Simulation summary

| Compound | Symmetry | Functional | Result |
|---|---|---|---|
| La3Ir2Zn3 | Cmcm | r²SCAN | avg. Bader vol. (La) 23.3 Å3; avg. Bader vol. (Ir) 26.6 Å3; avg. Bader vol. (Zn) 19.5 Å3 |
| BiSn<sub>2</sub>Sc<sub>5</sub> | I4/mcm | r²SCAN | avg. Bader vol. (Sc) 14.8 Å3; avg. Bader vol. (Sn) 35.9 Å3; avg. Bader vol. (Bi) 42.4 Å3 |
| AcFrO<sub>2</sub> | P6<sub>3</sub>/mmc | r²SCAN | avg. Bader vol. (Fr) 36.1 Å3; avg. Bader vol. (Ac) 23.0 Å3; avg. Bader vol. (O) 17.5 Å3 |
| Ru<sub>2</sub>BiYO<sub>7</sub> | Imma | r²SCAN | avg. Bader vol. (Y) 12.2 Å3; avg. Bader vol. (Bi) 16.3 Å3; avg. Bader vol. (Ru) 11.1 Å3; avg. Bader vol. (O) 12.0 Å3 |
| Fe<sub>14</sub>MnV | Cmmm | r²SCAN | avg. Bader vol. (V) 10.5 Å3; avg. Bader vol. (Mn) 11.7 Å3; avg. Bader vol. (Fe) 12.1 Å3 |
| MgMnCm<sub>2</sub>O<sub>6</sub> | P2<sub>1</sub>/c | r²SCAN+U | avg. Bader vol. (Mg) 4.4 Å3; avg. Bader vol. (Mn) 6.5 Å3; mean Bader volume per curium atom 16.1 Å3; avg. Bader vol. (O) 11.8 Å3 |
| CdTb<sub>2</sub>Ge<sub>2</sub> | P4/mbm | r²SCAN | avg. Bader vol. (Tb) 18.4 Å3; avg. Bader vol. (Cd) 25.3 Å3; avg. Bader vol. (Ge) 24.9 Å3 |
| Sc4RuPd2Sn | R-3m | r²SCAN | avg. Bader vol. (Sc) 11.1 Å3; avg. Bader vol. (Ru) 26.2 Å3; avg. Bader vol. (Pd) 24.6 Å3; avg. Bader vol. (Sn) 29.2 Å3 |
| CrAg<sub>2</sub>TlCl<sub>8</sub> | P2/m | r²SCAN+U+rVV10 | avg. Bader vol. (Tl) 18.8 Å3; avg. Bader vol. (Ag) 18.6 Å3; avg. Bader vol. (Cr) 9.3 Å3; avg. Bader vol. (Cl) 27.1 Å3 |
| Fe<sub>2</sub>LaB<sub>6</sub> | Immm | r²SCAN | avg. Bader vol. (La) 17.2 Å3; avg. Bader vol. (Fe) 9.3 Å3; avg. Bader vol. (B) 8.2 Å3 |
| orthorhombic AgCuAs2Se4 | Fmm2, No. 42 | r²SCAN+rVV10 | avg. Bader vol. (Ag) 19.1 Å3; avg. Bader vol. (Cu) 13.2 Å3; avg. Bader vol. (As) 19.0 Å3; avg. Bader vol. (Se) 23.6 Å3 |
| Al<sub>2</sub>ZnAg<sub>6</sub> | C2/c | r²SCAN | avg. Bader vol. (Ag) 18.8 Å3; avg. Bader vol. (Zn) 13.5 Å3; avg. Bader vol. (Al) 10.9 Å3 |
| Al<sub>8</sub>Pd<sub>4</sub>Sr | I4/mmm | r²SCAN | avg. Bader vol. (Sr) 17.1 Å3; avg. Bader vol. (Pd) 25.1 Å3; avg. Bader vol. (Al) 12.2 Å3 |
| MnPdGe | P-62m | r²SCAN | avg. Bader vol. (Mn) 12.1 Å3; avg. Bader vol. (Pd) 17.8 Å3; avg. Bader vol. (Ge) 16.3 Å3 |
| GaRh<sub>2</sub>Sc<sub>4</sub> | R-3m | r²SCAN | avg. Bader vol. (Sc) 12.0 Å3; avg. Bader vol. (Rh) 31.9 Å3; avg. Bader vol. (Ga) 21.8 Å3 |
| Cu<sub>2</sub>Co | Cmcm | r²SCAN | avg. Bader vol. (Co) 11.3 Å3; avg. Bader vol. (Cu) 11.3 Å3 |
| V<sub>4</sub>C | I4<sub>1</sub>/amd | r²SCAN | avg. Bader vol. (V) 12.0 Å3; avg. Bader vol. (C) 10.8 Å3 |
| TcK<sub>3</sub>O<sub>5</sub> | P3<sub>1</sub>21 | r²SCAN | avg. Bader vol. (K) 19.5 Å3; avg. Bader vol. (Tc) 9.9 Å3; avg. Bader vol. (O) 17.1 Å3 |
| BaCu(SeO3)2 | P21/c | r²SCAN+U | avg. Bader vol. (Ba) 24.2 Å3; avg. Bader vol. (Cu) 10.4 Å3; avg. Bader vol. (Se) 17.4 Å3; avg. Bader vol. (O) 14.5 Å3 |
| Hg<sub>3</sub>Tl<sub>2</sub>S<sub>4</sub> | C2/c | r²SCAN+rVV10 | avg. Bader vol. (Tl) 28.2 Å3; avg. Bader vol. (Hg) 23.3 Å3; avg. Bader vol. (S) 25.7 Å3 |
| RuLiF<sub>6</sub> | R-3 | r²SCAN | avg. Bader vol. (Li) 3.0 Å3; avg. Bader vol. (Ru) 9.3 Å3; avg. Bader vol. (F) 14.4 Å3 |
| RuMo<sub>5</sub>Nb<sub>6</sub> | Immm | r²SCAN | avg. Bader vol. (Nb) 14.7 Å3; avg. Bader vol. (Mo) 18.1 Å3; avg. Bader vol. (Ru) 19.7 Å3 |
| Al<sub>4</sub>Cu<sub>3</sub>PtLa<sub>2</sub> | P-4m2 | r²SCAN | avg. Bader vol. (La) 21.9 Å3; avg. Bader vol. (Pt) 29.7 Å3; avg. Bader vol. (Cu) 22.8 Å3; avg. Bader vol. (Al) 11.7 Å3 |
| CuU<sub>2</sub>Sb<sub>4</sub> | P-4m2 | r²SCAN | avg. Bader vol. (U) 22.7 Å3; avg. Bader vol. (Cu) 15.0 Å3; avg. Bader vol. (Sb) 29.8 Å3 |